At the HSE level, Al8GeO14 (Pmc21) shows a calculated band gap of 3.87 eV.
At the r²SCAN+rVV10 level, CuSn2Sb3 (P3m1) shows a net moment of 0.00 μB/atom.
According to G0W0 with spin-orbit coupling, Mg3Ga2S6 (No. 146) has a calculated band gap of 3.97 eV.
At the HSE06, as a correction to r²SCAN level, the (100) facet of stannite Cu2BeSnS4 shows an ionisation energy by HSE06 of 5.53 eV and an electron affinity by HSE06 of 4.24 eV.
According to HSE, Lu2UO6 (No. 71) has a calculated band gap of 2.82 eV.
According to r²SCAN+rVV10, Bi24RhSb7S48 (P1) has a net moment of 0.00 μB/atom.
At the RPBE level, the (001) facet of BaAu (No. 62) (remark: relaxed again to a volume 8% larger than its try's) shows an adsorption energy of H by RPBE of -0.093 eV, an adsorption energy of CO by RPBE of -0.37 eV and an adsorption energy of H less that of CO by RPBE of 0.27 eV.
At the r²SCAN+rVV10, against HSE06's band edges level, the point defect Ag_Ge in α-germanium(II) sulfide shows a defect's acceptor level, above the valence-band top of 0.09 eV, a defect's deepest level, from the nearer band edge of 0.15 eV, a peak of the defect's emission of 1.16 eV and a defect's classical barrier to capture of 1.25 eV.